Computed values

ordered AuBr1.5Cl0.5 (Pm, #6) / rVV10 (remark: without LO-TO splitting) / top zone-centre optical mode: 214 cm-1
Ti2VGe6 (C222, #21) / PET-MAD-S 1.6 (machine-learned potential) / Voigt–Reuss–Hill shear modulus: 85.74 GPa / E_Hill: 206.9 GPa / Poisson's ratio from the Hill-averaged bulk and shear moduli: 0.206 / aggregate compressional wave velocity VP: 5.738 km/s / S-wave velocity of the polycrystalline material: 3.490 km/s / ΘD (elastic): 462.7 K
Ti2InB2 (Cmmm, #65) / PBEsol / λ: 0.281 / electron mean free path at 300 K: 9.080 nm
HfTi2S4Se2 (P-3m1, #164) / HSE06+D3(BJ) / calculated Eg: 0.34 eV